First-principles data

| compound | symmetry | system | functional | result |
|---|---|---|---|---|
| CoGaSe3 | P3m1 | - | r²SCAN+rVV10 | calculated Eg 0.00 eV |
| CoWO7Se | Cmc2_1, no. 36 | - | r²SCAN+U+rVV10 | ΔHf -1.44 eV per atom |
| SrMn2Co2Al2Sn2 | P4mm | (001) surface | DFT (r2SCAN) | surface formation energy 0.75 J/m2 |
| NbSrO2 | I4/mmm, no. 139 | - | DFT (r2SCAN) | cell volume per atom 15.2 Å3/atom |